monoclinic gallium oxide, nearest-neighbor V_Ga–V_O pair, charge -1, on the Ga site with 4 O at 1.84 to 1.87 Å, the Ga site with 4 O at 1.84 to 1.87 Å, the O site with 3 Ga at 1.84 to 1.94 Å and the Ga site with 4 O at 1.84 to 1.87 Å, atom: Ga with 6 O at 1.93 to 2.03 Å, part of the defect; HSE06 ΔSCF on r²SCAN geometries (remark: such values missed their lab check, which had only other elements); ΔEB(Ga 2p) relative to the perfect-crystal Ga site average -0.62 eV